* Pt2 Rh1 Sc1 (#123), hafnium replacing scandium ($\mathrm{Hf_{Sc}}$), site fraction 1/8: PBEsol+SOC density of states within about 0.4 eV of the Fermi level 0.783 states/eV per atom
* Ba1 Si2 (#191), copper replacing silicon ($\mathrm{Cu_{Si}}$), site fraction 1/24: r2SCAN (remark: doubtful: the cells may differ in a second way, such as a distortion that only some of them made, so their differences needn't come from the stated change) density of states within about 0.4 eV of the Fermi level 0.438 states/eV per atom
* Au4 In1 Sn5 (#12), lithium replacing gold ($\mathrm{Li_{Au}}$) (next to 2 In and 4 Sn), site fraction 1/20: PBEsol density of states within about 0.4 eV of the Fermi level 0.397 states/eV per atom
* Al9 Mg5 (#166): SG4 density of states within about 0.4 eV of the Fermi level 0.416 states/eV per atom